First-principles data

At the ωB97M-V/C-PCM//B3LYP-D4 level, HF-induced scission of the Si–O linkage of SiH₃-OH in the aqueous phase (3 further explicit waters, etchant at 1 mol/L, associative path) (remark: this method missed its lab check) shows a Gibbs energy of the reactant complex relative to the separated reactants (25 °C) of 14.5 kJ/mol, a Gibbs energy of the first intermediate relative to the separated reactants (adduct, 25 °C) of 60.6 kJ/mol, a Gibbs energy of the second intermediate relative to the separated reactants (adduct, 25 °C) of 6.1 kJ/mol and a Gibbs energy of the product complex relative to the separated reactants (25 °C) of 5.0 kJ/mol.

According to PBEsol ΔSCF on r2SCAN+rVV10 geometries, a Cl atom (bonded to Al of the surface; Cl-surface Al 2.13 Å) of the adsorbed product of the step HfCl3* → HfCl2* + Cl* (earlier: HfCl4 dissociates at its bond to Cl) on bare alpha-Al₂O₃ (0001) (coverage 0.73 per nm²) (remark: its lab check passed, but had no case like this; the product may have lower forms) has a core-level Cl 2p3/2 binding energy (from the vacuum level of the adsorbate-free surface, calibrated to one measured line) of 203.18 eV.

According to r2SCAN, the recoil ejection of Cl from the surface of p(2×2)-reconstructed Si(100) slab (initially adsorbate-free, tilted dimers) with HCl added at an areal density of 3.4 nm⁻² (kick along the outward normal to the Cl atom, which has 1 Cl-Si bond to the surface and is outermost, 1.18 nm² cell at 0 K) (remark: Bader's method divides the host's own bonds unreliably) has a mean Bader charge of the Si bonded to it (before the kick) of 0.63 e.

At the HSE06 ΔSCF on r2SCAN geometries level, an amorphous oxide with a metal composition of In:Ga:Zn = 1:1:2 (defect-free, quenched sample 2) (remark: such values missed their lab check; a learned potential made the glass) shows a change in the mean binding-energy difference O 1s less In 3d (relative to crystalline In2O3) of 0.18 eV, a change in the mean binding-energy difference O 1s less Ga 2p (relative to crystalline β-Ga2O3) of -0.26 eV and a change in the mean binding-energy difference O 1s less Zn 2p (relative to crystalline ZnO) of -0.28 eV.

According to optB88-vdW//rev-vdW-DF2, the reaction Ru(Cp)* → Ru(cyclo[CCHCHCHCH])* + H* on Ru(10-15) (remark: the same calculation in rev-vdW-DF2 missed its lab check; the barrier may be far too high, as the path may not begin at the reactant's lowest pose) has an activation barrier from the adsorbed reactant of 1.06 eV.

At the PBE0-D3(BJ)//ωB97X-D3(BJ) level, the gas-phase conversion of Al(CH₃)₂Cl to Al(SiH₃)(CH₃)₂ via silylation by Si₂H₆ with release of SiH₃Cl (remark: not checked against measurements) shows an activation enthalpy at 298 K (from separated reactants, singlet path) of 123.6 kJ/mol.

At the B2GP-PLYP-D3(BJ)//ωB97X-D3(BJ) level, the gas-phase dissociation SeO2(OH) → SeO(OH) + O (remark: not checked against measurements) shows a bond dissociation energy at 0 K of 2.44 eV.

According to r2SCAN + Boltzmann transport with a constant relaxation time, kotulskite (PdTe) in P63/mmc (r2SCAN structure) (remark: this method missed its lab check on Hall coefficients for a constant mean free path; the mean Hall coefficient's sign depends on the scattering that is assumed) has an ordinary weak-field Hall coefficient at 295 K (negative if electron-like) (field along a) of 1.92 ×10⁻¹⁰ m³/C, an ordinary weak-field Hall coefficient at 295 K (negative if electron-like) (field along c) of -1.29 ×10⁻¹⁰ m³/C and an ordinary weak-field Hall coefficient at 295 K (negative if electron-like) (averaged over directions) of 0.852 ×10⁻¹⁰ m³/C.

At the CCSD(T) with measured sublimation enthalpies level, the reaction Mo(CH2CHCH2)Cp(CO)2(g) + 4 N2H4(g) → Mo(s) + 8 HCN(g) + 2 CO(g) + 9 H2(g) shows a reaction enthalpy at 298 K of 5.94 eV.

At the ωB97M-V//ωB97X-D3(BJ) level, the gas-phase dissociative electron attachment e⁻ + SnMe2I2 → SnMe2I + I⁻ (remark: not checked against measurements) shows a thermochemical threshold energy at 0 K of -0.19 eV.

According to scalar-relativistic LDA, a single gas-phase pair of neutral Ca and Ba atoms (lowest electronic state found, head-on collision, by centre-of-mass energy) (remark: not checked against measurements) has a distance of closest approach (at 3000 eV) of 0.4211 Å.

At the r2SCAN+rVV10 level, the band of the symmetric Si-Cl stretch of Cl bonded to Si (mixed with the torsion of OH bonded to Si; skeletal bend at Si bonded to two Cl and two O; one mode per cell) at the reacting site after the step O-H* + O-SiCl3* → (O)2SiCl2* + HCl (earlier: SiCl4 binds at O-H and loses Cl as HCl) on amorphous SiO₂ surface carrying 4.1 × 10¹⁴ OH/cm² (1.5 nm² cell) (remark: one small patch, and a learned potential made the glass; the product may have lower forms; less sure, as it couples to atoms that were held) shows a share of the named motion in the band of 31 %.

According to HSE06, an interstitial Ti atom in 4H-silicon carbide (4H polytype, charge 0, spin 1, about Cs symmetry, nucleus: C with 4 Si at 1.83 to 1.98 Å and 1 Ti at 2.13 Å, 2.13 Å from the atom with the most spin) (remark: the ground state is unsure) has a principal ¹³C hyperfine value (smallest in size) of -0.85 MHz, a principal ¹³C hyperfine value (middle in size) of -2.73 MHz, a principal ¹³C hyperfine value (largest in size) of -7.47 MHz and a core-polarization part of the isotropic ¹³C hyperfine coupling of -4.85 MHz.

At the LAK with a full core hole on r2SCAN geometries level, an O atom (neighbours Ga at 1.85 Å (which has 4 O), Ga at 1.90 Å (4 O), In at 2.16 Å (6 O)) in InGaZnO₄ (amorphous, low density, 5.53 g/cm³) (defect-free, quenched sample 2, 1 eV broadening, energy scale calibrated to ZnO's measured peak) (remark: not checked against measurements; a learned potential made the glass) shows a peak cross-section of the O K-edge absorption (1st of 2 peaks) of 1.40 Mb and a peak cross-section of the O K-edge absorption (2nd of 2 peaks) of 0.41 Mb.

At the rev-vdW-DF2 level, the reaction SiH2Br2* → SiH2Br* + Br* on Si-terminated tetragonal WSi2(112) (remark: not checked against measurements) shows a reaction energy (each species adsorbed separately) of -1.35 eV.

At the harmonic transition-state theory on RPBE//rev-vdW-DF2 level, SiH₂Cl(a) → SiH₂(a) + Cl(a) on the Si-terminated (110) face of Mo₅Si₃ shows a log10 of the forward rate constant in s⁻¹ (200 °C) of 3.4, a log10 of the forward rate constant in s⁻¹ (300 °C) of 5.1, a log10 of the forward rate constant in s⁻¹ (400 °C) of 6.3 and a log10 of the backward rate constant in s⁻¹ (300 °C, per site at unit coverages) of 5.1.

According to PBEsol, Pca2_1 Hf₀.₅Zr₀.₅O₂:(Al,Ti) with 12.5% Al and 6.25% Ti on the cation sublattice and 3.12% charge-compensating V_O on the O sublattice (stress-free, one quasi-random Hf13Zr13Al4Ti2O62 cell) (remark: not checked against measurements; a more distorted form of the stress-free polar phase is lower) has a lattice constant a of 5.234 Å, a lattice constant b of 4.970 Å and a lattice constant c of 5.052 Å.

According to rev-vdW-DF2//r2SCAN+rVV10, the reaction O-H* + Hf(MeCp)2Me2 → O-Hf(MeCp)2Me* + CH4 (Hf(MeCp)2Me2 = dimethylbis(methylcyclopentadienyl)hafnium) at a full inhibitor layer of butanethiol (bound by BuSH + OH* → C4H9S* + H2O; 3.3 per nm²) on amorphous HfO2 with 6.7 OH per nm² (1.19 nm² cell) (remark: not checked against measurements; a surface atom is drawn up, over an unknown barrier; one patch of a glass that a learned potential made) has a reaction energy (from the separated reactants to the adsorbed products) of -0.32 eV and a reaction energy (from the separated reactants to the separated products) of -0.82 eV.

According to r2SCAN, polar orthorhombic (Pca21) Hf₀.₅Zr₀.₅O₂ with La on 12.5% of the cation sites and W on 6.25% of the cation sites (stress-free, one quasi-random Hf13Zr13La4W2O64 cell) has a mean static permittivity (at fixed strain) of 30.3, a static permittivity along the long axis a (at fixed strain) of 22.3, a static permittivity along b (at fixed strain) of 36.9 and a static permittivity along the polar axis c (at fixed strain) of 31.8.

At the ωB97M-V//ωB97X-D3(BJ) level, dissociative ionization of gaseous IrFCl₃ into IrFCl₂ + Cl⁺ + 2 e⁻ by electron impact (remark: not checked against measurements) shows a thermochemical threshold energy at 0 K of 15.25 eV.

At the r2SCAN-D4//ωB97X-D3(BJ) level, the gas-phase electron-impact dissociative ionization e + WF₄(NH₂) → WF₄⁺ + NH₂ + 2e (remark: not checked against measurements) shows a thermochemical threshold energy at 0 K of 12.37 eV.

According to r2SCAN, wurtzite GaN alloyed with Sr and Ge at 8.33% and 8.33% of the cation sites, respectively (stress-free, one quasi-random Ga40Sr4Ge4N48 cell, single domain) (remark: not checked against measurements) has an elastic constant C11 of 298 GPa, an elastic constant C12 of 118 GPa, an elastic constant C13 of 97 GPa, an elastic constant C33 of 321 GPa and an elastic constant C44 of 80 GPa.

According to ωB97M-V/SMD//B3LYP-D4, the aqueous cleavage of the Si-O bond of Si(OH)2(O⁻)-OSiH3 (a cluster model of SiO2 in an alkali) by water (helped by H3PO4) (3 further explicit waters, etchant at 1 mol/L, associative path) (remark: this method missed its lab check) has an electronic energy of the reactant complex relative to the separated reactants of -122.3 kJ/mol, an electronic energy of the first transition state relative to the separated reactants (Si-O forms) of -84.1 kJ/mol, an electronic energy of the first intermediate relative to the separated reactants (adduct) of -92.5 kJ/mol, an electronic energy of the second transition state relative to the separated reactants (H transfer) of -75.8 kJ/mol, an electronic energy of the second intermediate relative to the separated reactants (adduct) of -76.4 kJ/mol and an electronic energy of the third transition state relative to the separated reactants (H transfer) of -68.7 kJ/mol.

According to LDA, a (110) superlattice of rutile TiO2 and SnO2 (1 and 1 cation planes in turn, stress-free) (remark: not checked against measurements) has an energy relative to 0.5 rutile TiO2 + 0.5 rutile SnO2 of 102.6 meV per formula unit.